Q: What does PET-OMat-S (machine-learned potential) give for orthorhombic CdTe2Zn [Pmm2, orthorhombic] (+1% biaxial strain in the (001) plane)?
A: The E_strain is 0.904 meV/atom and the average in-plane normal stress (+ tensile, − compressive) is 0.437 GPa.

Q: What does HSE give for orthorhombic Ge5Si2Sn [Cmm2, orthorhombic] (+3% biaxial strain in the (001) plane)?
A: The E_strain is 17.17 meV/atom and the average in-plane normal stress (+ tensile, − compressive) is 3.727 GPa.

Task: estimate the MS-B86bl result for wurtzite CdSe [P63mc] (-1.5% uniaxial strain along [11-20]).
Answer: E_strain 1.067 meV/atom and uniaxial stress (tension positive) -0.666 GPa

Q: What does MACE-MPA-0+D3(BJ) (machine-learned potential) give for PtN2O2 [R-3m] (+4.5% biaxial strain in the (0001) plane, other dimensions held)?
A: The E_strain is 38.95 meV/atom and the average in-plane normal stress (+ tensile, − compressive) is 8.054 GPa.

Task: estimate the GGA-PBEsol result for trigonal MgO2Zn [P3m1, trigonal] (+2% biaxial strain in the (0001) plane).
Answer: E_strain 4.946 meV/atom and average in-plane normal stress (+ tensile, − compressive) 3.433 GPa

Task: estimate the GGA-PBEsol result for BaSb2Al2O7 [R32] (-2.4% uniaxial strain along [11-20]).
Answer: E_strain 2.275 meV/atom and uniaxial stress (tension positive) -1.685 GPa

Task: estimate the GGA-PBEsol result for rhombohedral Ba3Lu4O9 [R32, rhombohedral] (+3.6% shear strain between [11-20] and [1-100]).
Answer: E_strain 3.777 meV/atom and shear stress component 2.118 GPa

Q: What does WC give for rock-salt strontium monoxide [Fm-3m, cubic] (+2.4% biaxial strain in the (110) plane, other dimensions held)?
A: The E_strain is 12.44 meV/atom and the average in-plane normal stress (+ tensile, − compressive) is 4.878 GPa.

Task: estimate the GGA-PBEsol result for tetragonal Br2Cl4Cs2Se [I4/mmm, tetragonal] (+3% biaxial strain in the (001) plane, other dimensions held).
Answer: E_strain 4.243 meV/atom and average in-plane normal stress (+ tensile, − compressive) 0.660 GPa

Task: estimate the DFT-LDA result for Cu2InAlSe4 [I-4] (-0.75% biaxial strain in the (001) plane).
Answer: E_strain 0.651 meV/atom and average in-plane normal stress (+ tensile, − compressive) -0.583 GPa

Task: estimate the PET-MAD-S 1.6 (machine-learned potential) result for monoclinic C2GeSi4Sn5 [Cm, monoclinic] (+1% biaxial strain in the (001) plane).
Answer: E_strain 2.117 meV/atom and average in-plane normal stress (+ tensile, − compressive) 1.553 GPa

Task: estimate the r2SCAN+D3(BJ) result for tetragonal AlLaLi2O4 [I-42m, tetragonal] (+1.6% biaxial strain in the (110) plane).
Answer: E_strain 3.232 meV/atom and average in-plane normal stress (+ tensile, − compressive) 2.830 GPa

Task: estimate the r²SCAN result for cubic Ba4O12PbZr3 [Im-3m, cubic] (+1.6% uniaxial strain along [111]).
Answer: E_strain 2.520 meV/atom and uniaxial stress (tension positive) 3.339 GPa

Q: What does Tersoff (force field) give for trigonal GeSi [P3m1, trigonal] (+4.5% biaxial strain in the (0001) plane)?
A: The E_strain is 49.63 meV/atom and the average in-plane normal stress (+ tensile, − compressive) is 7.713 GPa.

Task: estimate the PET-OMat-S+D3(BJ) (machine-learned potential) result for trigonal HgS6Te2Zn7 [P3m1, trigonal] (+2% biaxial strain in the (0001) plane).
Answer: E_strain 6.286 meV/atom and average in-plane normal stress (+ tensile, − compressive) 2.179 GPa

Q: What does r²SCAN give for monoclinic K2O5S2 [P21/m, monoclinic] (-2.25% biaxial strain in the (001) plane, other dimensions held)?
A: The E_strain is 4.244 meV/atom and the average in-plane normal stress (+ tensile, − compressive) is -1.839 GPa.